Relaxed structures from a DFT study of interstitial N at the Si core of the Frank partial of vacancy type in SiC (P63mc)

They can include metastable forms and reference structures, such as a clean host or a free molecule. Learned potentials proposed many of the starting structures, and made any amorphous part.

The defect in the perfect supercell (C384NSi384, charge -1), relaxed in r2SCAN:
769
Lattice="15.992 -20.1532 0 15.992 20.1532 0 0 0 12.3107" pbc="T T T"
C 15.989 -18.3 0.006
Si 17.777 -17.661 0.022
C 17.768 -15.753 0.013
Si 15.994 -15.125 0.01
C 10.661 -13.228 -0.001
C 15.993 -13.231 0.004
C 21.326 -13.223 0.003
Si 14.216 -12.6 0.002
Si 19.546 -12.598 0.005
C 8.884 -10.701 -0.001
C 14.215 -10.703 0.001
C 19.546 -10.702 0.002
Si 10.66 -10.078 0
Si 15.992 -10.079 0.002
Si 21.323 -10.078 0.001
C 10.66 -8.189 0.001
C 15.991 -8.19 0.001
Si 7.104 -7.555 0.001
Si 12.437 -7.558 0.001
Si 17.768 -7.559 0
C 7.105 -5.661 0.003
C 12.438 -5.663 0.001
Si 5.323 -5.032 0.004
Si 10.66 -5.039 0.003
Si 15.992 -5.041 0
C 10.663 -3.151 0.004
C 15.993 -3.152 0
C 5.326 -3.143 0.008
Si 3.532 -2.514 0.016
Si 8.884 -2.519 0.007
Si 14.216 -2.521 0.002
C 3.534 -0.615 0.048
C 8.892 -0.624 0.009
C 14.218 -0.626 0.003
Si 5.323 0 0.023
Si 10.665 -0.002 0.006
Si 15.994 -0.002 0
C 5.338 1.892 0.014
C 10.667 1.887 0.005
C 15.994 1.886 0
Si 7.112 2.519 0.009
Si 12.441 2.518 0.002
C 7.113 4.415 0.006
C 12.441 4.412 0.001
C 28.429 4.411 0
Si 5.336 5.042 0.007
Si 10.664 5.036 0.002
C 10.662 6.924 0.001
Si 8.886 7.557 0.001
C 8.884 9.451 -0.001
N 16.497 19.161 0.944
C 15.107 -15.752 1.545
Si 13.331 -15.123 1.54
Si 18.662 -15.121 1.549
C 13.328 -13.231 1.54
C 18.659 -13.228 1.543
Si 11.551 -12.598 1.538
Si 16.881 -12.599 1.543
C 11.55 -10.702 1.539
C 16.88 -10.702 1.54
C 22.212 -10.7 1.54
Si 7.994 -10.076 1.538
Si 13.326 -10.079 1.539
Si 18.657 -10.079 1.54
C 7.995 -8.188 1.539
C 13.326 -8.19 1.539
C 18.657 -8.19 1.539
C 23.987 -8.189 1.535
Si 9.771 -7.557 1.54
Si 15.103 -7.559 1.539
Si 20.433 -7.559 1.537
Si 25.765 -7.558 1.533
C 9.772 -5.663 1.541
C 15.103 -5.664 1.539
C 20.433 -5.664 1.535
C 25.763 -5.664 1.53
Si 7.993 -5.037 1.542
Si 13.326 -5.04 1.54
Si 18.657 -5.041 1.537
Si 23.988 -5.04 1.532
C 2.665 -3.162 1.532
C 13.328 -3.152 1.541
C 18.657 -3.152 1.536
C 23.985 -3.152 1.531
C 7.998 -3.149 1.545
C 29.318 -3.147 1.523
Si 11.551 -2.52 1.543
Si 16.881 -2.521 1.538
Si 22.211 -2.521 1.534
Si 27.548 -2.52 1.525
C 11.555 -0.625 1.544
C 16.881 -0.626 1.539
C 22.209 -0.626 1.534
C 27.548 -0.625 1.529
Si 8.005 0 1.549
Si 13.33 -0.002 1.542
Si 18.657 -0.002 1.537
Si 23.987 -0.002 1.532
Si 29.343 -0.011 1.513
C 8.006 1.891 1.548
C 13.331 1.886 1.541
C 18.658 1.886 1.536
C 23.987 1.887 1.533
C 29.32 1.881 1.533
Si 9.779 2.519 1.544
Si 15.106 2.518 1.539
Si 20.434 2.518 1.535
Si 25.766 2.517 1.533
C 4.458 4.432 1.55
C 9.778 4.414 1.542
C 15.106 4.412 1.538
C 20.434 4.413 1.536
C 25.764 4.413 1.536
Si 8.001 5.04 1.544
Si 13.329 5.036 1.539
Si 18.658 5.037 1.536
Si 23.988 5.037 1.536
C 7.998 6.928 1.541
C 13.327 6.923 1.538
C 18.658 6.924 1.536
C 23.988 6.926 1.537
Si 6.221 7.559 1.542
Si 11.55 7.556 1.539
Si 16.881 7.555 1.536
Si 22.211 7.558 1.537
C 11.548 9.449 1.536
C 16.88 9.447 1.535
C 22.21 9.452 1.537
Si 7.996 10.076 1.538
Si 13.326 10.073 1.534
Si 18.656 10.075 1.536
C 13.323 11.957 1.532
C 18.656 11.959 1.536
Si 15.101 12.589 1.532
Si 20.432 12.598 1.538
C 15.098 14.472 1.527
C 20.433 14.486 1.54
Si 13.331 15.116 1.526
Si 18.652 15.118 1.53
Si 16.86 17.621 1.511
Si 15.109 -17.66 1.556
Si 6.215 -2.517 1.55
C 6.234 -0.619 1.558
C 2.707 1.926 1.565
Si 4.467 2.542 1.556
Si 2.811 0.043 1.686
C 1.23 -0.635 2.125
C 15.989 -18.227 3.121
Si 17.778 -17.628 3.098
C 17.774 -15.731 3.092
Si 15.993 -15.12 3.086
C 10.661 -13.227 3.076
C 15.992 -13.227 3.081
C 21.327 -13.221 3.084
Si 14.215 -12.597 3.079
Si 19.547 -12.596 3.082
C 8.883 -10.701 3.076
C 14.214 -10.701 3.078
C 19.546 -10.701 3.08
Si 10.66 -10.077 3.077
Si 15.992 -10.079 3.079
Si 21.323 -10.078 3.079
C 10.66 -8.189 3.078
C 15.991 -8.189 3.078
C 21.322 -8.189 3.076
Si 7.105 -7.555 3.078
Si 12.437 -7.558 3.078
Si 17.768 -7.559 3.077
Si 23.099 -7.558 3.074
C 7.107 -5.663 3.081
C 12.439 -5.664 3.079
C 17.768 -5.664 3.076
C 23.097 -5.664 3.071
Si 5.327 -5.032 3.079
Si 10.661 -5.039 3.08
Si 15.992 -5.041 3.077
Si 21.322 -5.04 3.073
Si 26.655 -5.038 3.067
C 10.665 -3.151 3.082
C 15.992 -3.152 3.077
C 21.32 -3.152 3.072
C 26.652 -3.151 3.065
C 5.332 -3.148 3.086
Si 3.544 -2.492 3.075
Si 8.886 -2.519 3.084
Si 14.216 -2.521 3.079
Si 19.545 -2.521 3.075
Si 24.878 -2.52 3.068
C 8.896 -0.623 3.089
C 14.218 -0.626 3.08
C 19.544 -0.626 3.075
C 24.876 -0.625 3.069
C 30.252 -0.614 3.067
Si 5.405 0.012 3.134
Si 10.668 -0.001 3.084
Si 15.993 -0.002 3.078
Si 21.321 -0.002 3.072
Si 26.659 -0.003 3.065
C 5.359 1.904 3.097
C 10.668 1.888 3.083
C 15.994 1.886 3.077
C 21.322 1.887 3.073
C 26.653 1.888 3.071
Si 7.124 2.528 3.091
Si 12.443 2.518 3.08
Si 17.77 2.518 3.075
Si 23.099 2.518 3.072
Si 28.434 2.514 3.073
C 7.119 4.422 3.086
C 12.442 4.412 3.079
C 17.77 4.412 3.075
C 23.099 4.413 3.074
C 28.431 4.413 3.078
Si 5.339 5.045 3.088
Si 10.665 5.037 3.08
Si 15.993 5.036 3.076
Si 21.323 5.037 3.074
Si 26.655 5.036 3.075
C 10.663 6.925 3.079
C 15.992 6.923 3.076
C 21.323 6.925 3.075
Si 8.886 7.558 3.08
Si 14.216 7.556 3.076
Si 19.546 7.557 3.075
Si 24.876 7.557 3.076
C 14.215 9.448 3.074
C 19.546 9.45 3.075
C 8.884 9.452 3.077
Si 10.662 10.076 3.075
Si 15.992 10.074 3.073
Si 21.321 10.077 3.076
C 10.66 11.963 3.072
C 15.991 11.958 3.072
C 21.322 11.964 3.077
Si 12.439 12.596 3.07
Si 17.767 12.599 3.073
C 12.437 14.49 3.066
C 17.766 14.489 3.072
Si 15.985 15.116 3.066
C 15.982 16.989 3.07
Si 14.236 17.64 3.056
C 3.689 -0.607 3.189
Si 0.054 0.043 3.267
Si 15.098 -17.61 4.638
C 15.098 -15.72 4.632
Si 13.324 -15.11 4.619
Si 18.66 -15.113 4.627
C 13.324 -13.222 4.617
C 18.659 -13.223 4.623
Si 11.548 -12.594 4.616
Si 16.881 -12.596 4.62
C 11.548 -10.699 4.616
C 16.88 -10.7 4.618
C 22.212 -10.699 4.619
Si 7.994 -10.076 4.615
Si 13.326 -10.077 4.617
Si 18.657 -10.078 4.618
C 7.995 -8.188 4.617
C 13.326 -8.189 4.617
C 18.657 -8.189 4.616
C 23.987 -8.189 4.613
Si 9.771 -7.557 4.617
Si 15.103 -7.559 4.617
Si 20.433 -7.559 4.615
Si 25.765 -7.558 4.61
C 9.774 -5.664 4.619
C 15.104 -5.664 4.617
C 20.432 -5.664 4.612
C 25.762 -5.664 4.606
Si 7.996 -5.038 4.619
Si 13.326 -5.04 4.618
Si 18.657 -5.041 4.614
Si 23.987 -5.04 4.609
C 8.003 -3.152 4.624
C 13.329 -3.152 4.619
C 18.656 -3.152 4.614
C 23.985 -3.152 4.606
C 2.664 -3.136 4.615
C 29.319 -3.146 4.599
Si 6.225 -2.517 4.624
Si 11.552 -2.52 4.621
Si 16.88 -2.521 4.616
Si 22.21 -2.521 4.61
Si 27.547 -2.52 4.602
C 11.556 -0.625 4.623
C 16.881 -0.626 4.616
C 22.208 -0.626 4.61
C 27.546 -0.623 4.603
Si 8.027 0.001 4.641
Si 13.331 -0.002 4.62
Si 18.656 -0.002 4.614
Si 23.986 -0.002 4.606
Si 29.331 -0.001 4.6
C 2.676 1.896 4.639
C 8.012 1.892 4.63
C 13.331 1.887 4.619
C 18.657 1.886 4.614
C 23.985 1.888 4.609
C 29.317 1.893 4.616
Si 4.452 2.522 4.631
Si 9.783 2.521 4.625
Si 15.106 2.518 4.617
Si 20.434 2.519 4.612
Si 25.764 2.518 4.609
C 4.448 4.42 4.626
C 9.78 4.415 4.621
C 15.106 4.412 4.616
C 20.434 4.413 4.613
C 25.763 4.414 4.612
Si 8.002 5.041 4.624
Si 13.329 5.036 4.617
Si 18.658 5.037 4.614
Si 23.988 5.038 4.612
C 7.999 6.929 4.621
C 13.328 6.924 4.615
C 18.658 6.924 4.614
C 23.987 6.927 4.614
Si 6.221 7.56 4.622
Si 11.551 7.557 4.617
Si 16.881 7.556 4.614
Si 22.21 7.558 4.614
C 11.55 9.45 4.614
C 16.881 9.448 4.612
C 22.21 9.452 4.615
Si 7.997 10.076 4.616
Si 13.327 10.075 4.612
Si 18.657 10.077 4.613
C 13.325 11.96 4.609
C 18.656 11.964 4.612
Si 15.103 12.595 4.609
Si 20.431 12.601 4.615
C 15.1 14.482 4.607
C 20.431 14.494 4.617
Si 13.329 15.118 4.603
Si 18.651 15.128 4.609
Si 16.879 17.66 4.599
C 6.275 -0.622 4.662
Si 2.693 0.002 4.669
C 0.914 -0.608 4.771
C 23.096 -5.664 6.148
Si 26.652 -5.04 6.143
C 21.319 -3.152 6.149
C 26.648 -3.151 6.14
Si 24.874 -2.521 6.144
C 24.871 -0.625 6.143
C 30.204 -0.621 6.149
Si 21.319 -0.002 6.148
Si 26.65 -0.002 6.138
C 21.32 1.887 6.15
C 26.647 1.889 6.147
Si 23.098 2.519 6.148
Si 28.425 2.521 6.15
C 10.66 11.962 6.149
C 15.992 11.959 6.148
Si 12.438 12.595 6.146
Si 17.767 12.6 6.15
C 12.434 14.488 6.141
C 17.767 14.493 6.15
Si 15.987 15.117 6.143
C 15.99 17 6.143
Si 14.217 17.633 6.141
Si 15.992 -20.142 6.215
C 15.985 -18.248 6.177
Si 17.768 -17.631 6.172
C 17.768 -15.733 6.166
Si 15.991 -15.107 6.166
C 10.659 -13.225 6.154
C 15.993 -13.219 6.161
C 21.324 -13.225 6.161
Si 14.214 -12.593 6.157
Si 19.547 -12.596 6.161
C 8.883 -10.7 6.155
C 14.214 -10.699 6.156
C 19.546 -10.7 6.158
Si 10.659 -10.076 6.155
Si 15.992 -10.078 6.157
Si 21.323 -10.077 6.157
C 10.661 -8.188 6.156
C 15.992 -8.189 6.156
C 21.321 -8.189 6.154
Si 7.105 -7.555 6.155
Si 12.437 -7.558 6.156
Si 17.768 -7.559 6.155
Si 23.099 -7.558 6.151
C 7.107 -5.662 6.158
C 12.439 -5.664 6.157
C 17.768 -5.664 6.154
Si 5.327 -5.035 6.156
Si 10.661 -5.04 6.158
Si 15.992 -5.04 6.155
Si 21.321 -5.04 6.15
C 10.666 -3.152 6.161
C 15.993 -3.152 6.155
C 5.333 -3.147 6.162
Si 3.553 -2.514 6.16
Si 8.889 -2.52 6.164
Si 14.216 -2.521 6.157
Si 19.544 -2.521 6.152
C 3.579 -0.621 6.2
C 8.907 -0.625 6.177
C 14.218 -0.626 6.159
C 19.543 -0.626 6.151
Si 5.35 -0.001 6.182
Si 10.674 -0.001 6.167
Si 15.994 -0.002 6.156
C 5.34 1.89 6.171
C 10.67 1.888 6.163
C 15.994 1.886 6.155
Si 7.115 2.52 6.166
Si 12.444 2.518 6.159
Si 17.77 2.518 6.153
C 7.112 4.416 6.162
C 12.442 4.413 6.157
C 17.77 4.412 6.153
C 23.098 4.414 6.151
C 28.425 4.418 6.155
Si 5.333 5.038 6.164
Si 10.665 5.037 6.159
Si 15.993 5.036 6.154
Si 21.323 5.038 6.152
Si 26.651 5.039 6.152
C 10.663 6.926 6.157
C 15.993 6.923 6.153
C 21.322 6.926 6.153
Si 8.886 7.558 6.158
Si 14.216 7.556 6.154
Si 19.546 7.558 6.152
Si 24.875 7.559 6.154
C 14.215 9.448 6.151
C 8.884 9.452 6.155
C 19.546 9.451 6.152
Si 10.662 10.075 6.153
Si 15.993 10.074 6.15
Si 21.321 10.078 6.153
C 21.321 11.966 6.154
Si 15.094 -17.621 7.701
C 15.097 -15.727 7.703
Si 13.322 -15.11 7.695
Si 18.657 -15.117 7.704
C 13.324 -13.222 7.695
C 18.658 -13.226 7.701
Si 11.548 -12.594 7.693
Si 16.881 -12.594 7.7
C 11.548 -10.699 7.694
C 16.88 -10.699 7.697
C 22.211 -10.701 7.696
Si 7.994 -10.076 7.693
Si 13.326 -10.077 7.695
Si 18.657 -10.078 7.697
C 7.995 -8.188 7.695
C 13.326 -8.189 7.695
C 18.657 -8.189 7.695
C 23.986 -8.19 7.69
Si 9.771 -7.557 7.695
Si 15.103 -7.559 7.695
Si 20.434 -7.558 7.693
Si 25.763 -7.559 7.687
C 9.773 -5.663 7.697
C 15.104 -5.664 7.695
C 20.433 -5.664 7.69
C 25.759 -5.666 7.682
Si 7.994 -5.038 7.697
Si 13.327 -5.04 7.696
Si 18.657 -5.04 7.692
Si 23.985 -5.04 7.685
C 13.329 -3.152 7.697
C 18.657 -3.152 7.692
C 23.981 -3.152 7.682
C 29.308 -3.156 7.674
C 2.662 -3.147 7.696
C 7.998 -3.15 7.701
Si 6.218 -2.518 7.704
Si 11.552 -2.521 7.699
Si 16.881 -2.521 7.694
Si 22.207 -2.521 7.686
Si 27.536 -2.522 7.678
C 0.89 -0.627 7.706
C 6.231 -0.624 7.72
C 11.559 -0.626 7.705
C 16.881 -0.626 7.694
C 22.203 -0.626 7.685
C 27.525 -0.625 7.677
Si 2.667 -0.005 7.722
Si 8.004 -0.002 7.71
Si 13.332 -0.002 7.699
Si 18.657 -0.002 7.692
Si 23.978 -0.002 7.68
Si 29.302 -0.001 7.673
C 2.665 1.888 7.711
C 8.003 1.888 7.705
C 13.332 1.886 7.697
C 18.658 1.886 7.692
C 23.982 1.888 7.686
C 29.309 1.893 7.688
Si 4.443 2.516 7.708
Si 9.777 2.518 7.701
Si 15.107 2.518 7.695
Si 20.434 2.518 7.69
Si 25.759 2.52 7.685
C 4.443 4.414 7.703
C 9.776 4.413 7.698
C 15.106 4.411 7.693
C 20.435 4.412 7.691
C 25.761 4.416 7.69
Si 7.998 5.037 7.7
Si 13.329 5.036 7.695
Si 18.659 5.036 7.692
Si 23.986 5.038 7.69
C 7.997 6.926 7.697
C 13.328 6.923 7.693
C 18.658 6.924 7.691
C 23.986 6.927 7.692
Si 6.22 7.557 7.699
Si 11.551 7.556 7.694
Si 16.881 7.555 7.691
Si 22.21 7.559 7.692
C 11.549 9.449 7.692
C 16.881 9.446 7.688
C 22.21 9.453 7.692
Si 7.996 10.075 7.694
Si 13.327 10.073 7.689
Si 18.656 10.077 7.69
C 13.324 11.959 7.686
C 18.656 11.964 7.69
Si 15.102 12.591 7.684
Si 20.431 12.599 7.693
C 15.097 14.481 7.678
C 20.431 14.492 7.695
Si 13.322 15.11 7.68
Si 18.651 15.118 7.692
Si 16.87 17.631 7.685
C 15.981 -18.26 9.232
Si 17.763 -17.639 9.246
C 17.767 -15.74 9.243
Si 15.99 -15.116 9.241
C 10.659 -13.225 9.232
C 15.992 -13.226 9.238
C 21.324 -13.228 9.238
Si 14.215 -12.596 9.235
Si 19.546 -12.599 9.239
C 8.883 -10.7 9.232
C 14.214 -10.701 9.234
C 19.546 -10.702 9.236
Si 10.66 -10.077 9.233
Si 15.992 -10.078 9.236
Si 21.322 -10.078 9.234
C 10.66 -8.188 9.234
C 15.991 -8.189 9.234
C 21.321 -8.189 9.231
Si 7.104 -7.555 9.234
Si 12.437 -7.558 9.234
Si 17.768 -7.559 9.233
Si 23.099 -7.558 9.229
C 7.106 -5.661 9.236
C 12.438 -5.663 9.235
C 17.768 -5.664 9.232
C 23.097 -5.664 9.226
Si 5.325 -5.035 9.236
Si 10.66 -5.039 9.236
Si 15.992 -5.041 9.233
Si 21.322 -5.04 9.229
Si 26.648 -5.042 9.219
C 10.663 -3.151 9.238
C 15.993 -3.152 9.233
C 21.32 -3.151 9.228
C 26.64 -3.155 9.214
C 5.329 -3.148 9.24
Si 3.545 -2.518 9.243
Si 8.884 -2.519 9.241
Si 14.217 -2.521 9.235
Si 19.545 -2.521 9.23
Si 24.869 -2.521 9.22
C 8.891 -0.625 9.248
C 14.22 -0.626 9.237
C 19.544 -0.626 9.23
C 24.854 -0.626 9.216
C 30.182 -0.626 9.2
Si 10.665 -0.002 9.242
Si 15.995 -0.002 9.234
Si 21.321 -0.002 9.228
Si 26.624 -0.002 9.208
Si 31.966 -0.002 9.185
C 5.332 1.888 9.247
C 10.667 1.887 9.239
C 15.995 1.886 9.233
C 21.321 1.887 9.229
C 26.642 1.889 9.222
Si 7.109 2.517 9.243
Si 12.442 2.517 9.236
Si 17.771 2.518 9.231
Si 23.098 2.518 9.227
Si 28.42 2.524 9.223
C 7.109 4.413 9.239
C 12.441 4.412 9.234
C 17.77 4.412 9.231
C 23.099 4.413 9.229
C 28.425 4.419 9.231
Si 5.33 5.035 9.242
Si 10.664 5.036 9.235
Si 15.994 5.036 9.232
Si 21.323 5.037 9.23
Si 26.65 5.039 9.23
C 10.662 6.924 9.233
C 15.993 6.923 9.23
C 21.322 6.925 9.231
Si 8.885 7.556 9.235
Si 14.216 7.554 9.231
Si 19.546 7.557 9.23
Si 24.875 7.559 9.232
C 14.214 9.446 9.229
C 19.546 9.45 9.229
C 8.883 9.45 9.232
Si 10.66 10.073 9.23
Si 15.993 10.07 9.226
Si 21.321 10.078 9.231
C 10.657 11.96 9.226
C 15.992 11.951 9.221
C 21.321 11.966 9.232
Si 12.435 12.59 9.223
Si 17.766 12.595 9.229
C 12.428 14.481 9.216
C 17.763 14.488 9.229
Si 15.979 15.105 9.22
C 15.977 16.989 9.211
Si 14.204 17.626 9.213
C 3.554 -0.624 9.264
Si 5.329 -0.003 9.255
C 29.298 -3.164 10.743
C 0.86 -0.632 10.662
C 27.489 -0.63 10.735
Si 29.248 -0.004 10.713
C 15.085 14.448 10.74
Si 15.095 -17.637 10.772
C 15.101 -15.742 10.779
Si 13.324 -15.118 10.773
Si 18.655 -15.124 10.784
C 13.326 -13.228 10.773
C 18.657 -13.231 10.779
Si 11.549 -12.597 10.771
Si 16.881 -12.599 10.777
C 11.549 -10.701 10.772
C 16.88 -10.702 10.774
C 22.211 -10.701 10.772
Si 7.994 -10.076 10.771
Si 13.326 -10.079 10.773
Si 18.657 -10.079 10.774
C 7.994 -8.188 10.772
C 13.326 -8.189 10.773
C 18.657 -8.19 10.772
C 23.986 -8.19 10.768
Si 9.77 -7.557 10.773
Si 15.103 -7.559 10.773
Si 20.434 -7.559 10.77
Si 25.764 -7.559 10.766
C 9.772 -5.662 10.774
C 15.103 -5.664 10.772
C 20.433 -5.664 10.768
C 25.762 -5.665 10.762
Si 7.992 -5.037 10.775
Si 13.326 -5.04 10.773
Si 18.657 -5.04 10.77
Si 23.987 -5.04 10.765
C 13.328 -3.152 10.774
C 18.657 -3.152 10.77
C 23.984 -3.151 10.763
C 2.656 -3.145 10.774
C 7.995 -3.149 10.778
Si 6.213 -2.518 10.784
Si 11.551 -2.52 10.776
Si 16.881 -2.521 10.772
Si 22.209 -2.521 10.766
Si 27.53 -2.526 10.75
C 6.219 -0.622 10.793
C 11.555 -0.626 10.778
C 16.882 -0.626 10.772
C 22.206 -0.626 10.767
Si 2.636 -0.011 10.8
Si 7.996 -0.002 10.785
Si 13.33 -0.002 10.775
Si 18.658 -0.002 10.77
Si 23.983 -0.003 10.764
C 2.661 1.882 10.786
C 8.001 1.888 10.781
C 13.331 1.886 10.774
C 18.658 1.886 10.77
C 23.985 1.887 10.766
C 29.303 1.891 10.756
Si 4.44 2.513 10.787
Si 9.776 2.517 10.777
Si 15.106 2.517 10.772
Si 20.435 2.518 10.768
Si 25.763 2.517 10.766
C 4.443 4.412 10.782
C 9.776 4.413 10.775
C 15.106 4.411 10.771
C 20.435 4.412 10.769
C 25.763 4.413 10.769
Si 7.998 5.037 10.777
Si 13.329 5.035 10.772
Si 18.659 5.036 10.77
Si 23.988 5.037 10.769
C 7.998 6.926 10.774
C 13.327 6.923 10.771
C 18.658 6.924 10.769
C 23.987 6.926 10.77
Si 6.22 7.558 10.775
Si 11.55 7.554 10.772
Si 16.881 7.555 10.769
Si 22.21 7.558 10.77
C 11.547 9.446 10.769
C 16.88 9.446 10.767
C 22.21 9.452 10.77
Si 7.996 10.075 10.771
Si 13.323 10.069 10.767
Si 18.656 10.074 10.768
C 13.318 11.951 10.763
C 18.656 11.959 10.766
Si 15.095 12.575 10.755
Si 20.43 12.599 10.771
C 20.43 14.492 10.773
Si 13.321 15.104 10.752
Si 18.647 15.118 10.774
Si 16.852 17.612 10.766
Si 31.843 -0.019 12.089
C 30.096 -0.634 12.212
C 21.322 -8.189 12.309
Si 23.099 -7.558 12.307
C 17.768 -5.664 12.309
C 23.098 -5.664 12.305
Si 21.322 -5.04 12.307
Si 26.654 -5.04 12.3
C 21.321 -3.152 12.306
C 26.649 -3.151 12.298
Si 19.545 -2.521 12.308
Si 24.876 -2.521 12.302
C 19.545 -0.626 12.309
C 24.871 -0.626 12.304
Si 21.322 -0.002 12.307
Si 26.651 -0.006 12.3
C 21.322 1.887 12.307
C 26.651 1.886 12.304
Si 17.77 2.518 12.309
Si 23.099 2.518 12.306
Si 28.431 2.513 12.306
C 17.77 4.412 12.308
C 23.099 4.413 12.307
Si 15.993 5.036 12.309
Si 21.323 5.037 12.308
Si 26.654 5.035 12.309
C 15.992 6.923 12.308
C 21.323 6.925 12.308
Si 14.215 7.554 12.309
Si 19.546 7.557 12.308
Si 24.876 7.557 12.309
C 14.213 9.446 12.307
C 19.545 9.45 12.307
Si 10.661 10.074 12.308
Si 15.991 10.071 12.306
Si 21.321 10.077 12.309
C 10.659 11.962 12.305
C 15.988 11.953 12.301
C 21.321 11.964 12.309
Si 12.438 12.593 12.303
Si 17.767 12.59 12.305
C 12.435 14.486 12.299
C 17.763 14.473 12.303
Si 15.971 15.071 12.275
C 15.957 16.898 12.253
Si 14.218 17.612 12.278
